HISS gives Ga4AlN5 [I-4] a lowest optical phonon at the zone centre (negative if imaginary) of 210.5 cm⁻¹.
PET-OMAD-S (machine-learned potential) predicts that platinum digermanide [No. 58] (-1% biaxial strain in the (001) plane) has a lowest optical phonon at the zone centre (negative if imaginary) of 62.60 cm⁻¹.
optB88-vdW predicts that Sn$_{6}$SiC [No. 156] has a lowest optical phonon at the zone centre (negative if imaginary) of 26.52 cm⁻¹.
r²SCAN predicts that Al4PAs2Sb [I-4] has a lowest optical phonon at the zone centre (negative if imaginary) of 101.4 cm⁻¹, a mean lattice thermal conductivity at 300 K of 38.65 W/(m K), a lattice thermal conductivity across the c axis at 300 K of 40.17 W/(m K), a lattice thermal conductivity along the c axis at 300 K of 35.61 W/(m K) and a mean lattice thermal conductivity at 300 K with a single isotope of each element of 39.39 W/(m K).
PBEsol predicts that platinum(II) sulfide [No. 131] (-4.5% biaxial strain in the (100) plane, other dimensions held) has a lowest optical phonon at the zone centre (negative if imaginary) of 109.1 cm⁻¹.
PET-MAD-S 1.6 (machine-learned potential) gives Ba$_{2}$In$_{3}$Ge [No. 166] a lowest optical phonon at the zone centre (negative if imaginary) of -32.19 cm⁻¹.
r²SCAN gives CMn₂ [P3̄m1] a lowest optical phonon at the zone centre (negative if imaginary) of 198.5 cm⁻¹.
HSE06 predicts that LaCuGa2 [R-3m] has a lowest optical phonon at the zone centre (negative if imaginary) of 90.75 cm⁻¹.
rigid-ion Morse (force field) gives Ca$_{2}$SiGeO$_{6}$ [No. 225] a lowest optical phonon at the zone centre (negative if imaginary) of -54.69 cm⁻¹.
PBEsol predicts that Mg$_{4}$CdZnO$_{6}$ [No. 164] (-2.4% uniaxial strain along [0001]) has a lowest optical phonon at the zone centre (negative if imaginary) of 78.08 cm⁻¹, a mean lattice thermal conductivity at 300 K of 9.488 W/(m K), a lattice thermal conductivity across the c axis at 300 K of 10.86 W/(m K) and a mean lattice thermal conductivity at 300 K with a single isotope of each element of 9.765 W/(m K).
r²SCAN gives LiAgZnSiSe3Te [P1] a lowest optical phonon at the zone centre (negative if imaginary) of 46.57 cm⁻¹.
PBEsol+D3(BJ)-ATM+SOC gives barium disilicide [No. 212] (-1.2% biaxial strain in the (001) plane) a lowest optical phonon at the zone centre (negative if imaginary) of 59.50 cm⁻¹.